crystal	space group	system	method	remark	result
amorphous Ta2O5 surface bearing 4.7 OH groups per nm²	-	reaction [C2H5O]* + Ru(EtCp)2 → EtCp* + [C2H5O]Ru(EtCp) (Ru(EtCp)2 = bis(ethylcyclopentadienyl)ruthenium) at a full inhibitor layer of ethanol (bound by EtOH + OH* → C2H5O* + H2O; 4.7 per nm²), less one molecule per cell,, cell footprint 1.27 nm²	HSE06-D3(BJ)//r2SCAN+rVV10	not checked against measurements; one patch of a glass that a learned potential made; the slab has a lower form	overall energy change of reaction from isolated reactants to isolated products 2.63 eV
gaseous BH2(OH2)⁺	-	singlet, cation of: aquadihydridoboron	ωB97X-D3(BJ)	-	centre-to-ligand B–H distance 1.179 Å; B–O separation 1.454 Å; angle subtended at B by two H atoms 133 degrees; H–B–O angle 113 degrees
amorphous indium gallium zinc oxide with an atomic ratio of In:Ga:Zn = 3:1:1	-	O atom (bonded to 3 In and 1 Zn; 3.65 Å from the defect) at an O vacancy holding one H (charge +1; as H on metal; the missing O was bonded to 3 In and 1 Ga; nearest metals Ga at 2.0 Å, In at 2.3 Å, In at 2.4 Å, In at 2.5 Å and In at 2.9 Å)	HSE06 on r2SCAN geometries	such values missed their lab check; a learned potential made the glass	oxygen-17 quadrupolar coupling C_Q 2.39 MHz
the Σ13 (320)[001] symmetric tilt grain boundary in fcc Ag	-	-	RPBE	the same calculation in r2SCAN missed its lab check	interfacial energy of the grain boundary 0.389 J m-2
c-HfO2 (111) slab in vacuum (Fm-3m, 5 cation layers)	-	after adsorption of 4 H2O per 44 Å² on each of the two surfaces	one-shot HSE06 on r2SCAN+rVV10 orbitals and geometries	not checked against measurements	energy of the parent bulk crystal relative to the bulk monoclinic (P21/c) phase 238.1 meV per cation
one Cu atom on free-standing single-layer 1H-MoS2 with 2 S vacancies at nearest separation across the two faces, at +4% (tensile) biaxial strain	-	as adsorbed, periodic sheet model with 79 atoms	r2SCAN+rVV10	-	E_HOMO vs. vacuum level on the side with the atom -5.53 eV; bottom empty electronic level, measured from the vacuum level on the side where the atom sits -5.05 eV
ZnO:Si (P6₃mc) with [Si] = 8.8×10²⁰ cm⁻³ (2.08% of Zn sites)	-	non-SOC calculation, ordered array of neutral impurities, host at its undoped r2SCAN lattice constants	HSE06 on r2SCAN geometries	not checked against measurements	E_F − E_C (undoped host with the same number of electrons in jellium) 1.507 eV
Mg-Ti co-doped wurtzite AlN with 16.7% Mg and 16.7% Ti on the cation sites	-	(0001)-oriented film at -2% biaxial strain, single Al32Mg8Ti8N48 special quasirandom structure, monodomain	DFT (LDA)	the same calculation in r2SCAN+rVV10 missed its lab check	d33,f (clamped film, out-of-plane) 4.90 pm/V
amorphous indium gallium zinc oxide with an atomic ratio of In:Ga:Zn = 4:2:3	-	In atom (bonded to 6 O; 3.08 Å from the defect) at interstitial H (charge +1; as a hydroxyl; nearest metals Zn at 2.4 Å, In at 2.5 Å, Zn at 2.6 Å, In at 2.7 Å and Ga at 3.0 Å)	DFT-r2SCAN	not checked against measurements; a learned potential made the glass; without the cell's charged background, about 0.2 eV higher per unit of positive charge; with the core hole its sign may differ	initial-state In 1s core-level shift (CLS) from the mean In binding energy in the defect-free film -0.32 eV; initial-state In 1s core-level binding energy shift relative to the same atom in the defect-free structure 0.19 eV
the gas-phase reaction MoO2Br2 + Si(O)(OSiH3)2 → MoO2(OSiBr(OSiH3)2)Br	-	second reactant: a molecular model of a silanone, which is an Si=O; surface modeled: silica	ωB97X-D3(BJ)	-	bond length r(Mo–Br) (reactant 1, reacting bond) 2.38 Å; MBO(Mo–Br) for the reacting bond in the first reactant 1.03; Mo partial charge in the first reactant (Hirshfeld scheme) 0.83 e
oxidative addition reaction RhCl(PF3)2 + SiH2Cl2 → RhH(SiHCl2)Cl(PF3)2 in the gas phase	-	-	PW6B95-D3(BJ)//ωB97X-D3(BJ)	the same calculation in ωB97M-V missed its lab check on transition metals' reaction enthalpies	enthalpy of reaction at 298 K -93.1 kJ/mol
AlH3(a) → AlH2(a) + H(a) on the Ni(111) facet	-	-	harmonic transition-state theory on RPBE//rev-vdW-DF2	a reactant or product has no intact minimum; further bonds break past the saddle	log10 of the forward rate coefficient in s⁻¹ at 200 °C 13.0; log10 of the forward rate coefficient in s⁻¹ at 300 °C 13.1; log10 of the forward rate coefficient in s⁻¹ at 400 °C 13.1; base-10 logarithm of the reactive sticking coefficient at 300 °C 0.0
surface reaction Ti(NH)Cl2_ads → TiCl2_ads + NH_ads at the N/Ti-terminated (100) surface of TiN	-	-	harmonic transition-state theory on optB88-vdW//rev-vdW-DF2	the same calculation in rev-vdW-DF2 missed its lab check on barriers; the barrier may be too low, as DFT didn't follow the whole path	log10 of the forward rate coefficient in s⁻¹ at 200 °C -14.7; log10 of the forward rate coefficient in s⁻¹ at 300 °C -9.9; log10 of the forward rate coefficient in s⁻¹ at 400 °C -6.6; log10 of the backward rate constant in site⁻¹ s⁻¹ at 300 °C and unit coverages 5.9
perovskite-type SrTiO3 in which calcium replaces 4 of the strontium atoms in 8 formula units	-	single quasirandom Pm structure, (001) thin film at a biaxial misfit strain of +2%, pseudocubic lattice parameters a ≤ b	r2SCAN+rVV10	this method missed its lab check; the perovskite cell's tilts and polarity may come from its cation order; for one orientation of the dopants; the cell is polar, so this may be a frozen ferroelectric's response; r2SCAN+rVV10 missed a lab check of how strain shifts anatase's soft mode; omits the quantum motion that keeps real SrTiO3 non-polar	soft TO mode frequency for E ∥ a 184 cm^-1; soft-mode frequency (E ∥ b) 69 cm^-1; soft-mode frequency along the c axis 106 cm^-1; fraction of the a-axis ionic permittivity due to the soft mode 0.11; proportion of the ionic dielectric response along b arising from the soft phonon 0.51; proportion of the ionic dielectric response along c arising from the soft phonon 0.21
gas-phase dissociative electron attachment e⁻ + Al(C5Me5)Me2 → AlMe2⁻ + C5Me5	-	-	r2SCAN-D4//ωB97X-D3(BJ)	not checked against measurements	thermochemical threshold at 0 K 2.30 eV
anatase TiO2 with 1 Nd for Ti and 1 Ta for Ti in 8 formula units	-	lowest arrangement found, stress-free, space group P1	r2SCAN+rVV10	not checked against measurements	mean titanium–ligand distance 1.938 Å; effective coordination number (ECoN) of Ti 5.6; mean neodymium–ligand distance 2.314 Å; effective coordination number (ECoN) of Nd 5.8; mean tantalum–ligand distance 1.971 Å; effective coordination number (ECoN) of Ta 5.9
4H-SiC (P63mc) with Sn on 0.781% of the C sites (3.8×10²⁰ cm⁻³)	-	periodic array of neutral dopants, site beside 4 Si (hexagonal), at the undoped r2SCAN lattice, site symmetry 3m, no spin-orbit coupling	LAK on r2SCAN geometries	not checked against measurements; another form is close in energy, and other methods may prefer it	computed mean energy of the Sn p level in the gap (above the valence band edge) 0.79 eV; computed bottom of the Sn p level in the gap (above the valence band edge) 0.59 eV; computed top of the Sn p level in the gap (above the valence band edge) 1.09 eV; occupancy of the Sn p level in the band gap 100 %; share on Sn of the Sn p level in the gap 34 %
dissociation of adsorbed cyclo[CCHCH(O)CHCH] into cyclo[CCCH(O)CHCH]* and H* on Mo(321)	-	-	r2SCAN+rVV10//rev-vdW-DF2	not checked against measurements	reaction energy with each species adsorbed separately -0.92 eV
Si(100)-(2×1), with one OH and one H on each dimer, and every OH on the same side of the row	-	Cl atom (in BCl2; bonded to B; one of 2 alike) of reacted BCl3 (split into BCl2HO (with OH from the slab, with no bond to the surface) and Cl (on Si)), coverage 0.85 per nm²	PBEsol ΔSCF on r2SCAN+rVV10 geometries	not checked against measurements; other products may be lower	Cl 2p3/2 CLS vs. B-bonded Cl in gas-phase BCl3 -2.35 eV
single Ru adatom at a close-packed step of W(110)	-	-	DFT-PBEsol	-	energy at the lower step edge relative to the terrace -0.173 eV
β-ZrF4(100) decorated with a single ZrF4 unit	-	reaction Zr* + NH3(g) → Zr(NH3)* at the added Zr atom (originally bonded to 6 F), simulation cell with a 1.54 nm² cross-section parallel to the surface	ωB97M-V//r2SCAN+rVV10	not checked against measurements	ΔE_uptake of the ligand -1.57 eV
alpha-quartz silica	P3221	N interstitial, charge 0, spin 1/2, about C1 symmetry, nucleus: Si with 4 O at 1.61 to 1.62 Å, 2.74 Å from the atom with the most spin	PBEsol on HSE06 geometries	the isotropic part lacks core polarization	A_iso(²⁹Si) 0.52 MHz; anisotropic HF interaction constant b for ²⁹Si (defined by A∥ = a + 2b) -0.56 MHz
cubic boron phosphide	-	Sb at the B position, defect charge +2, concentration 1e20 cm⁻³, carrier-phonon scattering not included	r2SCAN + T-matrix and Boltzmann transport	this method missed its lab check on dopants that give free carriers	κ_lat at 300 K with boundary scattering (L = 20 nm) 26.3 W/(m K); κ_lat at 300 K with boundary scattering (L = 100 nm) 56.2 W/(m K); κ_lat at 300 K with boundary scattering (L = 1000 nm) 87.2 W/(m K)
Br⁻ + Zn channel in DEA to gaseous ZnBr	-	-	ωB97M-V//ωB97X-D3(BJ)	not checked against measurements	thermochemical threshold at 0 K -1.68 eV